DFT results

Task: estimate the optB88-vdW//r2SCAN+rVV10 result for the reaction O-H* + CoCp(CO)2 → O-Co(CO)2* + CpH (CoCp(CO)2 = dicarbonyl(cyclopentadienyl)cobalt) on amorphous HfO2 surface bearing 6.7 OH groups per nm² (1.19 nm² cell) (remark: not checked against measurements; one patch of a glass that a learned potential made; other bonds change too).
Answer: E(adsorbed products) − E(separated reactants) 0.19 eV, E(separated products) − E(separated reactants) 0.51 eV and gaseous product desorption energy 0.32 eV